Formula, Space group, Case, Method, Optical transition energy (median) [eV]
CsTlSe, P4/nmm, -, GGA-PBEsol, 3.620
Pb3SnSe3Te, "Amm2, no. 38", -1% biaxial strain in the (001) plane, TASK, 3.152
In2GeF6, "C2/m, no. 12", on the lattice of In2TiF6, GGA-PBEsol, 4.995
MgGaSiN3, "Cc, no. 9", -, r²SCAN, 9.210